Computed values

compound & system & functional & remark & result \\
\hline
clean Si(111)-2×2 with adatoms & band of the antisymmetric deformation of SiH3 bonded to Si (2 modes per cell) at the reacting site after the step Si2H6(g) → Si2H5* + H* (at an adatom and the nearest rest atom (bare Si and bare Si)), 1.5 nm² per periodic cell & DFT-PBEsol & not checked against measurements; the product may have lower forms; rough, from few k-points & infrared intensity (per cell, summed over both in-plane directions) 81 km/mol \\
β-Si3N4(0001) with 6.0 NH2 and 6.0 NH per nm² & band of the antisymmetric N-H stretch of hydrogen-bonded NH2 bonded to N (mixed with the N-H stretch of NH bonded to Mo and N; one mode per cell) at the reacting site after the step N-MoF5* + N2H4 → N-MoF4(NHNH2)* + HF (earlier: MoF6 binds at N-H and loses F as HF; one surface proton had also moved), 1.5 nm² cell & r2SCAN+rVV10 & not checked against measurements; the product may have lower forms & infrared intensity (per cell, field normal to the surface) 0.3 km/mol \\
α-cristobalite SiO2(101) with 4.9 single silanols per nm² & band of the bend of CH bonded to two C and Hf (mixed with the rock of CH3 bonded to N; the 2nd highest in wavenumber of 5 such; 2 modes per cell) at the reacting site before the step O-Hf(C5H5)(NMe2)2* → O-HfH(C5H5)(NMe2)* + MeN=CH2 (earlier: HfCp(NMe2)3 binds at O-H and loses NMe2 as HNMe2), 1.6 nm² cell & DFT-PBEsol & not checked against measurements & infrared intensity (per cell, field normal to the surface) 0.8 km/mol \\
otherwise H-covered Ge(001)-2×1 & band of the antisymmetric deformation of SiH3 bonded to Ge (4 modes per cell) at the reacting site after the step Si2H6(g) → SiH3* + SiH3* (at the two atoms of one dimer (bare Ge and bare Ge)), 2.6 nm² cell & DFT-PBEsol & not checked against measurements; the product may have lower forms; rough, from few k-points & infrared intensity (per cell, summed over both in-plane directions) 250 km/mol \\